Calculated properties

yttrium oxyorthogermanate (space group Cmc2_1), in the Bi2GeO5 lattice; DFT-HSE06; computed band gap: 4.4 eV